Formula; System; Theory; Remark; Energy cost of releasing the etch product from the surface into the gas phase [eV]
HfO2(-111) (monoclinic, fluorinated surface, 18.3 F/nm²); "reaction HfBr4* → Hf vacancy + HfBr4(g) at a top Hf atom (originally bonded to 6 F; already out on the surface, 6.3 Å from its lattice site), with surface reconstruction, 1.31 nm² surface cell"; r²SCAN+rVV10; "not checked against measurements; a state may be metastable; the surface has many rebuilt forms, and lower ones may exist; the surface is metastable, as it has a lower form"; 2.25
InF3(01-12); reaction In(acnac)3* → In vacancy + In(acnac)3(g) (acnac = 4-iminopent-2-en-2-olate) at a top In atom (originally bonded to 6 F), 1.17 nm² supercell; ωB97M-V//r²SCAN+rVV10; "not checked against measurements; a state may be metastable; crowded by its periodic images"; 3.80
amorphous ZrF4 model; reaction Zr(CH3)4* → Zr vacancy + Zr(CH3)4(g) at a top Zr atom (originally bonded to 6 F), 1.39 nm² supercell; RPBE//r²SCAN+rVV10; "not checked against measurements; one site of one small amorphous model"; 0.09
six-coordinated surface site of ScF3(100); reaction Sc(NH3)2* + 3 F* → Sc vacancy + ScF3(NH3)2(g) at a top Sc atom (originally bonded to 6 F), 1.62 nm² supercell; r²SCAN+rVV10; "not checked against measurements; a state may be metastable; includes a rearrangement of the surface; the vacancy's form may be peculiar to r2SCAN+rVV10"; 3.98
α-AlF3(11-20); reaction Al(HCOO)* + 2 F* → Al vacancy + AlF2(HCOO)(g) at a top Al atom (originally bonded to 5 F), 1.39 nm² cell; ωB97M-V//r²SCAN+rVV10; not checked against measurements; 4.65
fluorinated α-Al2O3(0001), with 10.2 F per nm²; reaction Al(N2H4)* + 3 F* → Al vacancy + AlF3(N2H4)(g) at a top Al atom (originally bonded to 3 F and 3 O), in a rebuilt form of the surface, 1.37 nm² cell; rev-vdW-DF2//r²SCAN+rVV10; "not checked against measurements; the surface has many rebuilt forms, and lower ones may exist"; 4.84
HfF4(-111); reaction Hf(hfac)4* → Hf vacancy + Hf(hfac)4(g) at a top Hf atom (originally bonded to 6 F), 1.78 nm² supercell; r²SCAN+rVV10; "not checked against measurements; a state may be metastable"; 1.58
BaF2(111); reaction Ba(py)2* + 2 F* → Ba vacancy + BaF2(py)2(g) (py = pyridine) at a top Ba atom (originally bonded to 7 F), 1.48 nm² supercell; ωB97M-V//r²SCAN+rVV10; "not checked against measurements; a state may be metastable"; 5.81